the aqueous cleavage of the Si-Cl bond of Si(SiH3)3-Cl (a cluster model of silicon after a halogen's etch) by HF, 3 further explicit waters, etchant at 1 mol/L, associative path by ωB97M-V/SMD//B3LYP-D4 (remark: this method missed its lab check; no saddle was found, so a constrained structure stands in for it) -> electronic energy of the second saddle point (Si-Cl breaking) relative to the separated-reactant asymptote -50.5 kJ/mol
the aqueous cleavage of the Ge-Si bond of Ge(OH)2-Si on an edge of a ten-atom cage cut from silicon and capped with H, as on a (100) face, with Si elsewhere (a cluster model of SiGe) by OH⁻, 3 further explicit waters, etchant at 1 mol/L, associative path by ωB97M-V/SMD//B3LYP-D4 (remark: this method missed its lab check; no saddle was found, so a constrained structure stands in for it) -> electronic energy of the second saddle point (Ge-Si breaking) relative to the separated-reactant asymptote -27.0 kJ/mol
aqueous-phase oxidation of Si(OH)-Si at its Si-Si bond (corner site, H-passivated Si10 cluster, (111) model) by H₂O₂ with NH₃, 3 extra explicit H2O, preassociated etchant at 1 mol/L, multistep oxidation by ωB97M-V/SMD//B3LYP-D4 (remark: this method missed its lab check; no saddle was found, so a constrained structure stands in for it) -> Eel(TS2, Si–Si breaking) − Eel(separated reactants) -12.9 kJ/mol, electronic energy of the third transition state relative to the separated reactants (Si-O forms, O-O breaks and H transfer) -3.5 kJ/mol
cleavage of the Si-H bond of SiH(GeH₃)₂-H (a cluster model of SiGe) by OH⁻ with N(CH₃)₄⁺ in aqueous solution, extra explicit H2O: 3, etchant: 1 mol/L, preassociated, mechanism: associative by ωB97M-V/SMD//B3LYP-D4 (remark: this method missed its lab check; no saddle was found, so a constrained structure stands in for it) -> electronic energy of the second saddle point (Si-H breaking) relative to the separated-reactant asymptote 12.6 kJ/mol
Si–O bond breaking by HF₂⁻ in aqueous solution for Si(CH₂NH₂)(OH)₂–OSiH₃, a cluster model of a low-k dielectric film or silane monolayer, explicit solvation by 3 further H2O, 1 mol dm⁻³ etchant, by an associative mechanism by ωB97M-V/SMD//B3LYP-D4 (remark: this method missed its lab check) -> electronic energy of the second saddle point (Si-O breaking) relative to the separated-reactant asymptote -59.2 kJ/mol